{"formula": "pristine m-HfO2(001)", "case": "ordered monolayer of the sulfonic acid C18H38O3S (R-SO3H → RSO3* + H*, R = octadecyl, H* on a surface anion), surface density 2.53 molecules per nm², 2 in each cell", "xc": "rev-vdW-DF2", "remark": "this kind of calculation missed its lab check; such changes were mostly too negative; includes a rearrangement of the surface", "work function change upon coating (vacuum level shift, no band bending) [eV]": -1.30}
{"formula": "Mo (110), bare", "case": "reaction phenol → C6H5O* + H* (by C-H scission), 1.12 nm² supercell, gas pressure 10 Pa", "xc": "transition-state theory on optB88-vdW//r2SCAN+rVV10", "remark": "r2SCAN+rVV10 missed its lab check on sticking probabilities; assumes that the H is carried off; with estimated vibrations", "log10 of the net turnover frequency in s⁻¹ at 150 °C, neglecting competing reactions": 3.5, "log10 of the net turnover frequency in s⁻¹ at 250 °C, neglecting competing reactions": 4.3, "log10 of the net turnover frequency in s⁻¹ at 350 °C, neglecting competing reactions": 4.3, "log10 of the net turnover frequency in s⁻¹ at 450 °C, neglecting competing reactions": 4.3}